Crystal & Symmetry & System & Functional & Remark & Result \\
\hline
orthorhombic CrMnO$_4$ & Cmmm, no. 65 & +0.8% uniaxial strain along [001] & DFT (PBE) & - & density of states within about 0.2 eV of the Fermi level 0.298 states/eV per atom; spin polarisation near the Fermi level -77.89 %; largest spin moment on one atom 2.497 μB; energy relative to the unstrained cell 0.580 meV/atom; uniaxial stress, positive in tension 2.799 GPa \\
Fe7Pd & Im-3m & - & DFT (PBE) & - & density of states within about 0.2 eV of the Fermi level 1.021 states/eV per atom; spin polarisation near the Fermi level 0.71 %; largest spin moment on one atom 2.489 μB \\
monoclinic W$_3$Re & P2/m, no. 10 & -1% biaxial strain in the (001) plane & DFT (PBE) & - & density of states within about 0.2 eV of the Fermi level 0.720 states/eV per atom; mean Fermi velocity 6.052 10⁵ m/s; energy relative to the unstrained cell 5.286 meV/atom; mean in-plane stress, positive in tension -5.560 GPa \\
L10-ordered MnGa & - & at 3 GPa & r2SCAN meta-GGA & - & density of states within about 0.2 eV of the Fermi level 0.429 states/eV per atom; mean Fermi velocity 5.921 10⁵ m/s; spin polarisation near the Fermi level -29.16 %; largest spin moment on one atom 2.953 μB \\
tetragonal Ge$_2$Si & I4/mmm, no. 139 & - & r2SCAN meta-GGA & - & density of states within about 0.2 eV of the Fermi level 0.391 states/eV per atom; mean Fermi velocity 11.67 10⁵ m/s; energy relative to the C2/m structure 615.2 meV/atom \\
4H-copper & - & - & SCAN & doubtful & density of states within about 0.2 eV of the Fermi level 0.295 states/eV per atom \\
rhombohedral MgReAs$_2$ & R3m, no. 160 & - & DFT (PBE) & - & density of states within about 0.2 eV of the Fermi level 0.950 states/eV per atom; mean Fermi velocity 2.468 10⁵ m/s \\
monoclinic Pt$_3$NiSi$_4$ & Pm, no. 6 & +1% biaxial strain in the (001) plane & RPBE & - & density of states within about 0.2 eV of the Fermi level 0.273 states/eV per atom \\
Mo2HfCN2 & P3m1 & - & DFT (PBE) & - & density of states within about 0.2 eV of the Fermi level 0.477 states/eV per atom \\
orthorhombic Sc$_3$Nb$_3$Bi$_2$ & Amm2, no. 38 & at 2 GPa & DFT (PBE) & - & density of states within about 0.2 eV of the Fermi level 0.895 states/eV per atom \\
L10 TiGa & P4/mmm, no. 123 & +0.8% biaxial strain in the (001) plane & DFT (PBEsol) & - & density of states within about 0.2 eV of the Fermi level 0.697 states/eV per atom; mean Fermi velocity 4.236 10⁵ m/s; energy relative to the unstrained cell 1.299 meV/atom; mean in-plane stress, positive in tension 1.670 GPa \\
tetragonal RuIr$_2$Si$_6$ & I4/mmm, no. 139 & - & DFT (PBEsol) & - & density of states within about 0.2 eV of the Fermi level 0.436 states/eV per atom \\
rhombohedral tantalum disulfide & R-3m, no. 166 & -0.5% biaxial strain in the (0001) plane & PBE+D3(BJ) & - & density of states within about 0.2 eV of the Fermi level 0.466 states/eV per atom; energy relative to the unstrained cell 0.717 meV/atom; mean in-plane stress, positive in tension -1.086 GPa \\
cubic perovskite barium bismuthate & - & started as Pm-3m & DFT (PBEsol) & - & density of states within about 0.2 eV of the Fermi level 0.162 states/eV per atom; energy relative to the Fm-3m structure 0.54 meV/atom \\
beta-Bi$_2$Pd & - & +2.4% biaxial strain in the (001) plane & DFT-LDA & - & density of states within about 0.2 eV of the Fermi level 0.392 states/eV per atom; mean Fermi velocity 8.620 10⁵ m/s; energy relative to the unstrained cell 9.367 meV/atom; mean in-plane stress, positive in tension 2.705 GPa \\
monoclinic Ti$_2$SiGe & P2/m, no. 10 & +1.5% biaxial strain in the (001) plane & DFT (PBE) & - & density of states within about 0.2 eV of the Fermi level 0.563 states/eV per atom; energy relative to the unstrained cell 4.550 meV/atom; mean in-plane stress, positive in tension 3.011 GPa \\